DFT results

Compound & Theory & Minimum Ir-Ir bond length between adsorbate and surface [Å] & r_max(Ir–C), adsorbate-internal bonds [Å] & Longest carbon-carbon bond length in the adsorbate [Å] \\
\hline
Ir(MeCp) adsorbed on Ir(100) & rev-vdW-DF2 & 2.60 & 2.25 & 1.49 \\